{"formula": "Al2SbAs", "sg": "P-4m2", "case": "N on As's site, an ordered alloy", "xc": "HSE06", "distance from the N atom to its nearest neighbour, Al (charge 0) [Å]": 2.03, "displacement of the N atom from the lattice site (charge 0) [Å]": 0.01}